Calculated properties

Q: What does r2SCAN give for monoclinic Hf2Ta2C2AsP in Pm?
A: The magnetic moment is 0.0 μ_B/atom.

Task: estimate the HSE06+D3 result for Ba3Cu2O6 in Cmmm.
Answer: magnetic moment 0.0 μ_B/atom

Q: What does r2SCAN give for trigonal La2Ti4O11 in P31c?
A: The magnetic moment is 0.0 μ_B/atom.

Q: What does r2SCAN+rVV10 give for chalcopyrite lithium indium telluride?
A: The magnetic moment is 0.0 μ_B/atom.

Q: What does r2SCAN give for hexagonal Ce2Ta3Nb3S12 in P-62m (remark: the magnetic order is undecided)?
A: The magnetic moment is 0.0 μ_B/atom.

Q: What does r2SCAN+rVV10 give for orthorhombic palladium dioxide (PdO2) in Pnnm?
A: The magnetic moment is 0.0 μ_B/atom.

Task: estimate the r2SCAN+rVV10 result for tetragonal ZnB2Se4 in I-4.
Answer: magnetic moment 0.0 μ_B/atom

Q: What does r2SCAN give for tetragonal Ca2AuIn8 in P4/mmm?
A: The magnetic moment is 0.0 μ_B/atom.

Task: estimate the r2SCAN result for CaHgTi2O6 in P42212.
Answer: magnetic moment 0.0 μ_B/atom

Q: What does r2SCAN give for tetragonal BeTa2O6 in P4_2/mnm?
A: The magnetic moment is 0.0 μ_B/atom.

Q: What does r2SCAN give for tetragonal Mg3HgS4 in P-4m2?
A: The magnetic moment is 0.0 μ_B/atom.

Q: What does r2SCAN give for cubic Mg2Ir3Ge5 in I-43m?
A: The magnetic moment is 0.0 μ_B/atom.